Formula & Space group & System & Method & Result \\
\hline
Ag$_2$In$_2$Se$_5$TeZn$_2$ & P1, no. 1 & - & r²SCAN & lowest optical phonon at the zone centre (negative if imaginary) 32.31 cm⁻¹ \\
BaF$_{10}$La$_2$Sr & C2, no. 5 & - & HSE & volume 16.0 Å³ per atom \\
Cd4SSeTe2 & R3m & - & GGA-PBEsol & elastic constant C44 12.60 GPa; Poisson's ratio (Hill average) 0.359; longitudinal speed of sound in a polycrystal 3.435 km/s; transverse speed of sound in a polycrystal 1.610 km/s; elastic Debye temperature 173.4 K \\
La4AsTe3 & Cmmm & - & HSE & theoretical band gap 0.00 eV \\
MoNi$_2$Pt$_2$ & C2/m, no. 12 & - & r²SCAN & formation energy -0.20 eV per atom \\
Ga3NPSb & P3m1 & at 2 GPa & r²SCAN & volume 19.3 Å³ per atom \\
AlSb (aluminium antimonide) & P4$_2$/mnm, no. 136 & - & HISS & lowest optical phonon at the zone centre (negative if imaginary) 21.09 cm⁻¹ \\
BaCa$_2$P$_2$ & P$\bar{3}$m1, no. 164 & -1.5% uniaxial strain along [11-20] & MS-PBEl & volume 31.6 Å³ per atom \\
Ag$_3$As$_{11}$ & Cm, no. 8 & +2% biaxial strain in the (001) plane, other dimensions held & r²SCAN & lowest optical phonon at the zone centre (negative if imaginary) 36.24 cm⁻¹ \\
CuHfTi & I4mm, no. 107 & - & WC & formation energy -0.12 eV per atom \\
CHf$_3$N$_3$Nb & Pm$\bar{3}$m, no. 221 & - & r²SCAN & density 12.29 g/cm³; mean distance to the nearest neighbour 2.259 Å; lattice constant a 4.518 Å; mean distance from the Nb site to its 6 nearest neighbours 2.259 Å \\
TaTiSi & I4/mmm & - & HSE & formation energy -0.65 eV per atom \\